r²SCAN predicts that triclinic Sc$_{6}$HfNb$_{5}$O$_{24}$ (P$\bar{1}$) has a shear modulus of 65 GPa and a Young's modulus of 171 GPa. r²SCAN gives trigonal Zr$_{3}$NbAl$_{2}$ (P$\bar{3}$m1) a shear modulus of 61 GPa and a Young's modulus of 157 GPa. r²SCAN predicts that trigonal ScZr$_{3}$C$_{2}$ (P$\bar{3}$m1) has a shear modulus of 70 GPa and a Young's modulus of 175 GPa. r²SCAN predicts that monoclinic InAl$_{4}$N$_{5}$ (P2$_{1}$) has a shear modulus of 114 GPa and a Young's modulus of 286 GPa.